[PBEsol on HSE06 geometries] monoclinic ZrO2 (space group P21/c), Nb on Zr's site next to interstitial O, charge -2, spin 1/2, about C1 symmetry, nucleus: Zr with 7 O at 2.05 to 2.38 Å, 3.42 Å from the atom with the most spin (remark: hardly checked against measurements for such a metal; the isotropic part lacks core polarization): ⁹¹Zr dipolar hyperfine term T (A∥ = a_iso + 2T) = 0.45 MHz